DFT results

r²SCAN gives cubic LiYPdSn [F-43m, #216] an E_form of -0.88 eV/atom.

r²SCAN gives Ag4Pb2S2Te3Se [P1] a Debye temperature from elastic constants of 130.9 K.